Calculated properties

compound & case & functional & remark & proportion of the band due to the named motion [%] \\
\hline
low-cristobalite SiO2(101) (single-silanol coverage: 4.9 nm⁻²) & band of the torsion of OH bonded to Si (mixed with the rock of CH3 bonded to N; the higher in wavenumber of 2 such; one mode per cell) at the reacting site after the step Al-O-H* + Hf(NMe2)4 → Al-O-Hf(NMe2)3* + HNMe2 (earlier: AlMe3 monomer binds at O-H and loses Me as CH4, then H2O replaces the grafted group's Me with OH, releasing CH4 (twice)), 1.6 nm² surface cell & r2SCAN+rVV10 & the product may have lower forms & 45 \\
β-Si3N4(0001) with 6.0 NH2 and 6.0 NH per nm² & band of the scissor of CH2 bonded to C and N (mixed with the antisymmetric deformation of CH3 bonded to C; the higher in wavenumber of 2 such; one mode per cell) at the reacting site before the step N-Hf(NH2)(NEtMe)2* + NH3 → N-Hf(NH2)2(NEtMe)* + HNEtMe (earlier: Hf(NEtMe)4 binds at N-H and loses NEtMe as HNEtMe, then NH3 replaces the grafted group's NEtMe with NH2, releasing HNEtMe), 1.5 nm² cell & r2SCAN+rVV10 & - & 48 \\